atomic bromine adsorbed on the clean (0001) facet of Co, coverage 1.19 per nm² / RPBE / shortest bond from adsorbate Br to surface Co 2.52 Å